Simulation summary

With r2SCAN meta-GGA, we obtain for BaPbRu₂O₆ in No. 121 a density of states N(E) averaged over approximately EF ± 0.2 eV of 0.274 states/eV per atom, an electron spin polarization in an energy window around EF of -71.59 % and a largest on-site spin moment of 1.436 μB.
Experimentally, Co (P63/mmc) has a saturation moment per atom of 1.7 μB (0 K). Calculations on Co in No. 139 with MS2 yield a magnetization M of 1.9 μ_B/atom.